DFT results

We ran r2SCAN-D4//ωB97X-D3(BJ) on the gas-phase dissociative electron attachment e⁻ + GaMe2(SH) → GaMe(SH)⁻ + CH3 (remark: not checked against measurements) and found that its 0 K thermochemical threshold energy is 1.38 eV.

When dissociative electron attachment to gas-phase FeCl(CO)2 producing FeCl(CO)⁻ and CO is calculated with r2SCAN-D4//ωB97X-D3(BJ) (remark: not checked against measurements; a ground state's spin is unsure), the 0 K thermochemical threshold energy is -0.41 eV.

We ran PBE0-D3(BJ)//ωB97X-D3(BJ) on the gas-phase dissociative electron attachment e⁻ + AlMe2 → AlMe + CH3⁻ (remark: not checked against measurements) and found that its 0 K thermochemical threshold energy is 2.05 eV.

When the gas-phase DEA reaction YHCl2 + e⁻ → YCl2⁻ + H is calculated with B2GP-PLYP-D3(BJ)//ωB97X-D3(BJ) (remark: not checked against measurements), the 0 K thermochemical threshold energy is 1.33 eV.

When the gas-phase dissociative electron attachment e⁻ + nPrSH → C2H5 + CH2SH⁻ (parent molecule: 1-propanethiol) is calculated with r2SCAN-D4//ωB97X-D3(BJ) (remark: not checked against measurements), the 0 K thermochemical threshold energy is 2.68 eV.

We ran PBE0-D3(BJ)//ωB97X-D3(BJ) on the gas-phase reaction e + MnH(CO)4 → CO⁺ + MnH(CO)3 + 2e (remark: not checked against measurements; the double hybrid and the other functionals disagree; a ground state's spin is unsure) and found that its 0 K thermochemical threshold energy is 15.44 eV.

When the gas-phase dissociative ionization e⁻ + InH2(NMe2) → InH2⁺ + NMe2 + 2 e⁻ is calculated with PBE0-D3(BJ)//ωB97X-D3(BJ) (remark: not checked against measurements), the 0 K thermochemical threshold energy is 9.27 eV.

When the gas-phase reaction e + FeCl2(CO)4 → CO⁺ + FeCl2(CO)3 + 2e is calculated with r2SCAN-D4//ωB97X-D3(BJ) (remark: not checked against measurements; a ground state's spin is unsure), the 0 K thermochemical threshold energy is 15.49 eV.

We ran CCSD(T)//ωB97X-D3(BJ) on the polar dissociation of an isolated MoCl2(CO) molecule to MoCl(CO)⁺ and Cl⁻ by electron impact (remark: not checked against measurements; a ground state's spin is unsure) and found that its 0 K thermochemical threshold energy is 8.01 eV.

We ran CCSD(T)//ωB97X-D3(BJ) on the gas-phase ion-pair formation e⁻ + TeMe(CF3) → TeMe⁺ + CF3⁻ + e⁻ (remark: not checked against measurements) and found that its 0 K thermochemical threshold energy is 8.81 eV.

When the gas-phase dissociative ionization e⁻ + Mo(O)EtCl → MoOCl + C2H5⁺ + 2 e⁻ is calculated with r2SCAN-D4//ωB97X-D3(BJ) (remark: not checked against measurements; a ground state's spin is unsure), the 0 K thermochemical threshold energy is 10.69 eV.

When the gas-phase dissociative ionization e⁻ + MnCpF → MnCp⁺ + F + 2 e⁻ is calculated with ωB97M-V//ωB97X-D3(BJ) (remark: not checked against measurements), the 0 K thermochemical threshold energy is 12.17 eV.